First-principles data

As1 Cd1 Ga1 S1 [Pmn2₁, no. 31] | DFT (r2SCAN) | density: 5.02 g/cm³ | energy above competing phases: 12 meV/atom | cohesive energy: 3.05 eV/atom
Al4 Au3 Pd1 [R3, no. 146] | DFT (r2SCAN) | density: 10.56 g/cm³ | energy above competing phases: 66 meV/atom | cohesive energy: 4.07 eV/atom | states at Fermi level: 0.21 per eV per atom
Cl1 Nd1 Te1 [P4/nmm, no. 129] | hybrid DFT (HSE06) | density: 6.25 g/cm³ | energy above competing phases: 10 meV/atom
Os3 P1 Si2 Ti3 [P6̄2m, no. 189] | r2SCAN+rVV10 | density: 10.49 g/cm³ | cohesive energy: 6.77 eV/atom | states at Fermi level: 0.43 per eV per atom
Re6RuOs [Pmm2] | DFT (r2SCAN) | density: 20.22 g/cm³ | energy above competing phases: 5 meV/atom | states at Fermi level: 0.76 per eV per atom
HfTi5O6 [P-6] | r2SCAN+U | density: 6.52 g/cm³ | energy above competing phases: 81 meV/atom | states at Fermi level: 0.07 per eV per atom
Cr2 O10 Ti1 V2 [Pm, no. 6] | r2SCAN+U | density: 4.08 g/cm³ | energy above competing phases: 17 meV/atom
Ba1 Hf1 Nb7 O24 Rb7 [R3m, no. 160] | DFT (r2SCAN) | density: 5.88 g/cm³ | energy above competing phases: 22 meV/atom | cohesive energy: 6.00 eV/atom
Zn3MoO6 [R3] | DFT (r2SCAN) | density: 5.98 g/cm³ | energy above competing phases: 67 meV/atom | cohesive energy: 4.49 eV/atom
Al2 Ge1 Zn1 [P4/mmm, no. 123] | DFT (r2SCAN) | density: 4.90 g/cm³ | energy above competing phases: 189 meV/atom | cohesive energy: 2.94 eV/atom | states at Fermi level: 0.35 per eV per atom
Cs2CuO2 [Immm] | r2SCAN+U | density: 4.58 g/cm³ | energy above competing phases: 56 meV/atom
Be2 P4 Si1 Sn1 [I4̄, no. 82] | DFT (r2SCAN) | density: 3.28 g/cm³ | energy above competing phases: 18 meV/atom | cohesive energy: 3.99 eV/atom